Within DFT-PBEsol, perovskite BaTiO3 with 2 Ca for Ba in 8 formula units (one quasi-random cell, stress-free, space group P4mm, pseudocubic axes a ≤ b ≤ c) (remark: not checked against measurements) is found to have a lattice constant a of 3.920 Å, a lattice constant b of 3.920 Å, a lattice constant c of 4.043 Å and a volume per formula unit of 62.12 Å³. the gas-phase dissociation CF2=CH → CF2 + CH (parent molecule: 2,2-difluorovinyl radical) was studied in r2SCAN-D4//ωB97X-D3(BJ) (remark: not checked against measurements), where its bond dissociation energy at 0 K equals 5.38 eV. an isolated slab with 5 metal-atom layers built from bulk antipolar Pbca HfO$_2$ in the (201) orientation (indexing cell: 10.0 × 5.2 × 5.0 Å, adsorbates: none) was studied in r2SCAN on r2SCAN+rVV10 geometries (remark: not checked against measurements), where its energy of the crystal that it was cut from relative to the bulk monoclinic (P21/c) phase equals 44.1 meV per cation. the gas-phase dissociative electron attachment e⁻ + LuCl2 → LuCl⁻ + Cl was studied in ωB97M-V//ωB97X-D3(BJ) (remark: not checked against measurements), where its thermochemical threshold energy at 0 K equals 4.15 eV. An O atom (bonded to 2 In and 1 Ga; 2.20 Å from the defect) at interstitial H (charge -1; as H on metal; nearest metals Ga at 1.8 Å, In at 1.9 Å, Ga at 2.8 Å, In at 3.1 Å and In at 3.3 Å) in amorphous oxide with a metal composition of In:Ga:Zn = 2:2:1 was studied in DFT-r2SCAN (remark: such values missed their lab check; a learned potential made the glass; usually not the lowest form at this charge), where its quadrupole coupling C_Q of ¹⁷O equals 4.36 MHz and its field-gradient asymmetry η equals 0.52. Co(0001): cyclo[CH$_2$CH$_2$CH$_2$CH$_2$CH$_2$CH$_2$]* → cyclo[CH$_2$CH$_2$CH$_2$CH$_2$CH$_2$CH]* + H* was studied in r2SCAN+rVV10//rev-vdW-DF2 (remark: not checked against measurements), where its reaction energy (each species adsorbed separately) equals 0.17 eV. diffusion of the Ni self-interstitial along the Σ11 (113)[1-10] symmetric tilt grain boundary in fluorite NiSi2 was studied in RPBE (remark: not checked against measurements; the defect's lowest form includes an antisite, and might come apart; a path might leave an antisite behind), where its migration barrier (along [33-2]) equals 1.28 eV, its migration barrier in the easiest direction minus the bulk's equals -0.84 eV and its migration barrier in the easiest direction minus the bulk's, plus the segregation energy equals -2.32 eV. A Cl atom (in BCl2; bonded to B; one of 2 alike) of reacted BCl3 (split into BCl2HO (with OH from the slab, with no bond to the surface) and Cl (on Si)) on Si(100)-(2×1) slab with one OH at the same end of every dimer in a row and one H at the opposite end (coverage 0.85 × 10¹⁴ cm⁻²) was studied in r2SCAN+rVV10 (remark: other products may be lower), where its bond length Cl-B equals 1.76 Å and its height above the adsorbate-free surface's top heavy atom equals 2.5 Å.